{"compound": "SiF adsorbate layer on the Si termination of C49-TiSi2(021) (axis convention a < c < b)", "system": "surface cell area 1.36 nm²", "method": "rev-vdW-DF2", "remark": "at best metastable in rev-vdW-DF2", "Φ(θ = 13.3 nm⁻²) [eV]": 6.52, "adsorbate Bader charge, averaged over the adlayer, at 13.3 adsorbates/nm² [e]": -0.09}
{"compound": "a-InGaZnO4 obtained at a quenching rate of 3 K ps⁻¹", "system": "O atom (bonded to 1 In and 3 Zn at 1.93 to 2.16 Å), pristine structure from quench run 4", "method": "HSE06 on r²SCAN geometries", "remark": "such values missed their lab check; a learned potential made the glass; the sign means little, as η is near 1", "C_Q(¹⁷O) [MHz]": -2.45}
{"compound": "gaseous [InMe2(SH)]2", "method": "PBE0-D3(BJ)", "r(In-C) between the central atom and the ligand [angstrom]": 2.147, "r(In-S) between the central atom and the ligand [angstrom]": 2.623, "intrinsic atomic orbital partial charge on the central indium [e]": 0.83, "Bader charge of the central In atom [e]": 1.27, "d(M···M), M = central atom [angstrom]": 3.627}
{"compound": "centrosymmetric orthorhombic (Pbcn) HfO2 with Ti dopants on 37.5% of the metal sites", "system": "zero stress, one Hf20Ti12O64 special quasirandom structure (SQS)", "method": "r²SCAN+rVV10", "remark": "not checked against measurements", "pseudocubic lattice parameter, shortest axis [angstrom]": 4.776, "middle pseudocubic lattice parameter [angstrom]": 5.077, "longest pseudocubic axis [angstrom]": 5.635}
{"compound": "clean Si(001)-2×1 with rebonded SB steps", "system": "reaction GeCl2(g) → GeCl2* (addition to dangling bonds; the Ge atom bridges the two sites) at the two atoms of the upper terrace's last dimer (bare Si and bare Si), 4.73 nm² cell", "method": "r²SCAN+rVV10", "remark": "other bonds change too; the steps were kept buckled, though a level form with spins is lower in some methods", "difference in zero-point energy between the transition state and the separated reactants [eV]": 0.02, "ΔZPE of reaction (separated reactants → product) [eV]": 0.05}
{"compound": "free pair of neutral rhodium and xenon atoms", "system": "lowest-energy electronic state found", "method": "scalar-relativistic r²SCAN", "highest occupied one-electron energy level at an internuclear separation of 0.8 Å [eV]": -1.80, "highest occupied one-electron energy level at an internuclear separation of 0.9 Å [eV]": -1.89, "highest occupied one-electron energy level at an internuclear separation of 1 Å [eV]": -3.46, "highest occupied one-electron energy level at an internuclear separation of 1.1 Å [eV]": -4.76, "highest occupied one-electron energy level at an internuclear separation of 1.2 Å [eV]": -5.58, "highest occupied one-electron energy level at an internuclear separation of 1.3 Å [eV]": -5.58}
{"compound": "single Cu adatom on the W(110) surface whose outermost layer is one-quarter Pb", "method": "transition-state theory on RPBE with r²SCAN+rVV10's prefactor", "remark": "not checked against measurements; the added element's arrangement is assumed", "hop frequency per pathway in the easiest direction at 25 °C [s⁻¹]": 6.7, "hop frequency per pathway in the easiest direction at 100 °C [s⁻¹]": 1800, "hop frequency per pathway in the easiest direction at 250 °C [s⁻¹]": 1e+06, "hop frequency per pathway in the easiest direction at 400 °C [s⁻¹]": 3.5e+07}
{"compound": "w-AlN", "system": "Si on the Al site, charge -1, atom: N with 1 Si at 1.80 Å and 3 Al at 1.86 to 1.98 Å, 1.8 Å from the defect", "method": "HSE06 ΔSCF on r²SCAN geometries", "remark": "such values missed their lab check", "change in nitrogen 1s binding energy from its perfect-crystal value [eV]": -0.61}